First-principles data

Sc2Pd5Ge (space group Pbam) | r2SCAN meta-GGA | average net Bader charge per Sc atom: 1.66 e | average net Bader charge per Pd atom: -0.67 e | average net Bader charge per Ge atom: 0.02 e
LaScRu (space group P4/nmm) | r2SCAN meta-GGA | average net Bader charge per La atom: 0.96 e | average net Bader charge per Sc atom: 1.36 e | average net Bader charge per Ru atom: -2.31 e
Cr1 Pd6 Ti1 (space group P4/mmm) | r2SCAN meta-GGA | average net Bader charge per Ti atom: 1.60 e | average net Bader charge per Cr atom: 0.98 e | average net Bader charge per Pd atom: -0.43 e
C2H4F2O6Pb2S2 (space group C2/c) | r2SCAN+rVV10 | average net Bader charge per Pb atom: 1.60 e | average net Bader charge per H atom: 0.10 e | average net Bader charge per C atom: -0.14 e | average net Bader charge per O atom: -1.40 e | average net Bader charge per S atom: 3.35 e | average net Bader charge per F atom: -0.80 e
As1 F7 Zn1 (space group Imma) | r2SCAN meta-GGA | average net Bader charge per Zn atom: 1.56 e | average net Bader charge per As atom: 3.26 e | average net Bader charge per F atom: -0.69 e
Sc5CoPt2In2 (space group P4/mbm) | r2SCAN meta-GGA | average net Bader charge per Sc atom: 1.46 e | average net Bader charge per Co atom: -2.21 e | average net Bader charge per Pt atom: -1.93 e | average net Bader charge per In atom: -0.63 e
Fr2 I6 Pa1 (space group Fm-3m) | r2SCAN+rVV10 | average net Bader charge per Fr atom: 0.85 e | average net Bader charge per Pa atom: 2.09 e | average net Bader charge per I atom: -0.63 e
F1 N1 Pa1 (space group R-3m) | r2SCAN meta-GGA | average net Bader charge per Pa atom: 2.51 e | average net Bader charge per N atom: -1.68 e | average net Bader charge per F atom: -0.82 e
Cu2 Gd1 In1 O4 (space group P-3m1) | r2SCAN meta-GGA | average net Bader charge per Gd atom: 2.11 e | average net Bader charge per Cu atom: 0.56 e | average net Bader charge per In atom: 1.94 e | average net Bader charge per O atom: -1.30 e
H3 Li1 O5 S1 (space group Pna21) | r2SCAN meta-GGA | average net Bader charge per Li atom: 0.91 e | average net Bader charge per H atom: 0.68 e | average net Bader charge per S atom: 4.10 e | average net Bader charge per O atom: -1.41 e
Ta6Mo2Rh (space group C2/m) | r2SCAN meta-GGA | average net Bader charge per Ta atom: 0.43 e | average net Bader charge per Mo atom: -0.56 e | average net Bader charge per Rh atom: -1.46 e
La3Rh9Sn3Si2 (space group P-62m) | r2SCAN meta-GGA | average net Bader charge per La atom: 1.47 e | average net Bader charge per Rh atom: -0.76 e | average net Bader charge per Sn atom: 0.41 e | average net Bader charge per Si atom: 0.59 e
Cd2 Cr2 O7 (space group P-1) | r2SCAN+U | average net Bader charge per Cd atom: 1.41 e | average net Bader charge per Cr atom: 2.11 e | average net Bader charge per O atom: -1.01 e
AgAs (space group P212121) | r2SCAN meta-GGA | average net Bader charge per Ag atom: 0.13 e | average net Bader charge per As atom: -0.13 e
Al1 W1 Zr1 (space group R-3m) | r2SCAN meta-GGA | average net Bader charge per Zr atom: 1.35 e | average net Bader charge per W atom: -1.59 e | average net Bader charge per Al atom: 0.24 e
CrZr2S4 (space group C2/m) | r2SCAN meta-GGA | average net Bader charge per Cr atom: 1.19 e | average net Bader charge per Zr atom: 1.92 e | average net Bader charge per S atom: -1.26 e